First-principles data

trigonal SrRhPuO6 (P-31c, trigonal); r2SCAN; E_form -2.25 eV/atom
trigonal YBiO2S (P3m1, trigonal); r2SCAN; E_form -2.25 eV/atom
rhombohedral K6PdAs2 (R-3m, rhombohedral); r2SCAN+rVV10; E_form -0.41 eV/atom
NbCr2B4 (Immm); r2SCAN; E_form -0.55 eV/atom
NiRh2Pt (P4mm); r2SCAN; E_form -0.02 eV/atom
GaCrV2O6 (R3); r2SCAN+U; E_form -2.37 eV/atom
tetragonal NiPtZn2 (P4/mmm, tetragonal); r2SCAN; E_form -0.44 eV/atom
Ga-1212 (Sr2PrCu2GaO7); r2SCAN+U; E_form -2.38 eV/atom
cubic VMoCrMn (F-43m, cubic); r2SCAN; E_form 0.03 eV/atom
orthorhombic Ca7MnN6 (Pbcn, orthorhombic); r2SCAN; E_form -0.96 eV/atom
rhombohedral Y8C3OSe3 (R-3m, rhombohedral); r2SCAN; E_form -1.51 eV/atom
tetragonal MgZnGa5 (P4/mmm, tetragonal); r2SCAN; E_form 0.04 eV/atom
monoclinic Ag3Sc2GeSe6 (C2/m, monoclinic); r2SCAN; E_form -0.87 eV/atom
monoclinic Tl3La2PmS6 (C2/m, monoclinic); r2SCAN+rVV10; E_form -1.72 eV/atom
CaRh6Ge3Si (P-6m2); r2SCAN; E_form -0.80 eV/atom
hexagonal SiO2 (silica) (P6522, hexagonal); r2SCAN; E_form -3.00 eV/atom; vs observed: SiO2 (α-quartz, P3221): formation enthalpy -910.7 kJ/mol, or -3.1463 eV/atom (298 K)
monoclinic C13H9ClO4 (P21, monoclinic); r2SCAN+rVV10; E_form -0.25 eV/atom
La4FeIn (Immm); r2SCAN; E_form -0.18 eV/atom
orthorhombic NaEuGeO4 (Pnma, orthorhombic); r2SCAN; E_form -2.41 eV/atom
cubic ThOs2 (Fd-3m, cubic); r2SCAN; E_form -0.25 eV/atom
Li2Ag2Al (C2/m); r2SCAN; E_form -0.20 eV/atom
monoclinic BaTi8O16 (C2/c, monoclinic); r2SCAN+U; E_form -3.32 eV/atom
orthorhombic TiMo2Si6 (C222, orthorhombic); r2SCAN; E_form -0.47 eV/atom
Sc4Hf2C3S3 (C2/c); r2SCAN; E_form -1.55 eV/atom
tetragonal BaIn2Sn2 (I4/mmm, tetragonal); r2SCAN; E_form -0.45 eV/atom
monoclinic Au5Si2Te7 (C2, monoclinic); r2SCAN+rVV10; E_form 0.01 eV/atom
tetragonal BaMgAu (P4/nmm, tetragonal); r2SCAN; E_form -0.58 eV/atom
hexagonal ScFe3Ge2 (P6/mmm, hexagonal); r2SCAN; E_form -0.27 eV/atom
rhombohedral LaPd4CuSn2 (R-3m, rhombohedral); r2SCAN; E_form -0.61 eV/atom
trigonal KAcAu2As2 (P-3m1, trigonal); r2SCAN+rVV10; E_form -0.89 eV/atom
GdInSe2 (R-3m); r2SCAN+rVV10; E_form -1.47 eV/atom
triclinic Sr2AgCuF8 (P-1, triclinic); r2SCAN+U; E_form -2.92 eV/atom